| Compound | Symmetry | Case | Method | Result |
|---|---|---|---|---|
| TaCoPd₆ | P6̄m2 | - | r2SCAN | E_f -0.25 eV per atom |
| CaSrO4 | C2/m | at 12 GPa | M11 | theoretical band-gap energy 10.02 eV |